Calculated properties

When NaBaBiWO6 (F-43m) is calculated with MACE-MPA-0 (machine-learned potential), the minimum optical phonon frequency ω_min at the Γ point (imaginary modes negative) is -128.7 cm⁻¹.
When AlBAs2 (R3m) (-1% [1-100] uniaxial strain) is calculated with PBEsol, the minimum optical phonon frequency ω_min at the Γ point (imaginary modes negative) is 83.55 cm⁻¹.
We ran PET-OMat-S+D3(BJ) (machine-learned potential) on Sn2PtS3Se3 (P3m1) and found that its minimum optical phonon frequency ω_min at the Γ point (imaginary modes negative) is 27.76 cm⁻¹.
We ran PBEsol on magnesium oxide (MgO) (P3m1) (at the lattice parameters of ZnO) and found that its minimum optical phonon frequency ω_min at the Γ point (imaginary modes negative) is 79.87 cm⁻¹.
We ran PBEsol on PbSn4S5 (R-3m) and found that its minimum optical phonon frequency ω_min at the Γ point (imaginary modes negative) is 32.72 cm⁻¹.
When zinc-blende HgSe (F-43m) (biaxial ε∥ = -2%, (110) plane) is calculated with r2SCAN, the minimum optical phonon frequency ω_min at the Γ point (imaginary modes negative) is 118.7 cm⁻¹.
When AgC2N3 (Cmcm) is calculated with rVV10 (remark: doubtful: it relaxed to a cell whose proportions differ from the given one's by over 8%), the minimum optical phonon frequency ω_min at the Γ point (imaginary modes negative) is 11.57 cm⁻¹.
When SrGeSeO6 (P312) is calculated with PBEsol, the minimum optical phonon frequency ω_min at the Γ point (imaginary modes negative) is 125.9 cm⁻¹, the relative permittivity εr (electronic contribution, averaged over directions) is 3.594, the zero-frequency electronic refractive index (directional average) is 1.896 and the extraordinary minus ordinary refractive index is -0.184.
When Na5BiF8 (C2/m) is calculated with SevenNet-0 (machine-learned potential), the minimum optical phonon frequency ω_min at the Γ point (imaginary modes negative) is 47.99 cm⁻¹.
When intermetallic NbPtAl2 (P4/mmm) (+0.75% [001] uniaxial strain) is calculated with r2SCAN, the minimum optical phonon frequency ω_min at the Γ point (imaginary modes negative) is 96.43 cm⁻¹.
We ran HSE06 on intermetallic VIrPd (P6_3/mmc) (at the lattice parameters of VIrCo) and found that its minimum optical phonon frequency ω_min at the Γ point (imaginary modes negative) is 109.3 cm⁻¹.
We ran MACE-MPA-0+D3(BJ) (machine-learned potential) on CN6O (Pnma) (at 8 GPa) and found that its minimum optical phonon frequency ω_min at the Γ point (imaginary modes negative) is 37.90 cm⁻¹.